According to PET-MAD-S 1.6 (machine-learned potential), an In-for-Ge substitution (next to 1 Ni, 3 Ru and 5 Ti) in Ti₂RuNiGe₂ (No. 31) (1 out of 8) has a substitutional energy of 2.18 eV.

At the HSE06 level, a Zn-for-Al substitution in Sr₃TaAl₂O₉ (No. 164) (1 out of 6) shows a substitutional energy of 7.33 eV.

According to PBEsol, a Sn-for-P substitution (site 2 of 2) in In₃PSb₂ (No. 156) (1 out of 6) has a substitutional energy of 0.65 eV.

At the r2SCAN+D3(BJ) level, a Ga-for-Cd substitution (4-fold site) in NaCd₄As₃ (No. 166) (1 out of 16) shows a substitutional energy of 0.39 eV.

At the HSE06 level, a Ti-for-Y substitution in YNiIn (No. 157) (1 out of 9) shows a substitutional energy of 1.18 eV.

At the SCAN level, a Sc-for-Mg substitution in Rb₂NaMgF₆ (No. 225) (1 out of 4) (remark: doubtful: it includes the strain energy of another functional's geometry) shows a substitutional energy of -6.43 eV.

At the HSE06 level, a K-for-Rb substitution (8-fold site) in Rb₃MgH₅ (No. 140) (1 out of 12) shows a substitutional energy of -0.02 eV.

According to PBEsol, Al substituting for Sn (next to 4 Hf, 4 Nb and 1 Zr) in HfZrNb2Sn2 (I4mm) (1 in 10) has a substitutional energy of 0.35 eV.

At the HSE06 level, Te substituting for Bi in Cs2Sr2AsBi (P4mm) (1 in 4) shows a substitutional energy of -0.71 eV.

At the optB86b-vdW level, Au substituting for Mg in MgO2 (Pa-3) (1 in 16) (remark: doubtful: it includes the strain energy of another functional's geometry) shows a substitutional energy of 7.90 eV.

At the r2SCAN+SOC level, a Si-for-Sb substitution (site 3 of 4) in InAl₅As₂Sb₄ (No. 156) (1 out of 12) (remark: doubtful: it includes the strain energy of another functional's geometry) shows a substitutional energy of 1.06 eV.

At the PBEsol+D3 level, a S-for-Se substitution (2-fold site) in Ga₅P₃Se₃ (No. 6) (1 out of 9) (remark: doubtful: it includes the strain energy of another functional's geometry) shows a substitutional energy of -0.31 eV.

According to PBEsol, a Zn-for-Ga substitution in CaRh₂GaGe (No. 107) (1 out of 5) has a substitutional energy of 0.89 eV.

According to PBEsol, a S-for-O substitution (2-fold site) in CaGa₂As₂O₇ (No. 155) (1 out of 21) has a substitutional energy of 2.38 eV.

According to r2SCAN, a S-for-O substitution (site 2 of 10) in ordered Ta₀.₅Nb₁.₅O₅ (No. 1) (1 out of 20) has a substitutional energy of 3.90 eV.

According to MS-PBEl, Sn substituting for Ga (next to 1 Ga and 3 Te) in a sheet of Ga2TeS (1 in 18) (remark: doubtful: it includes the strain energy of another functional's geometry) has a substitutional energy of 1.40 eV.

According to r2SCAN+SOC, an Al-for-Zn substitution in BaLaAu₂Zn₂ (No. 164) (1 out of 8) has a substitutional energy of -0.07 eV.

According to vdW-DF-C09, Y substituting for Mg in MgVO2 (C2/m) (1 in 8) (remark: doubtful: it includes the strain energy of another functional's geometry) has a substitutional energy of 0.58 eV.

At the rev-vdW-DF2 level, an In-for-Sn substitution in Ba₃SnN (No. 221) (1 out of 8) shows a substitutional energy of 0.76 eV.

At the optB88-vdW level, a F-for-O substitution (site 5 of 6) in MgZnSnO₄ (No. 8) (1 out of 16) (remark: doubtful: it includes the strain energy of another functional's geometry) shows a substitutional energy of -0.12 eV.

At the WC level, a W-for-In substitution in w-InN (1 out of 18) (remark: doubtful: it includes the strain energy of another functional's geometry) shows a substitutional energy of 0.32 eV.

At the r2SCAN+D4+SOC level, an As-for-Te substitution (next to 2 Cd and 2 Zn) in ordered Cd₀.₇₅Zn₀.₂₅S₀.₅Te₀.₅ (No. 25) (1 out of 8) (remark: doubtful: it includes the strain energy of another functional's geometry) shows a substitutional energy of 1.28 eV.

According to PBEsol, a Cl-for-S substitution (site 2 of 3) in Hg₂Zn₄S₃Se₃ (No. 1) (1 out of 6) has a substitutional energy of 0.54 eV.

According to r2SCAN, a vanadium-for-Ti substitution in TiPd₆In (No. 123) (1 out of 4) has a substitutional energy of 1.68 eV.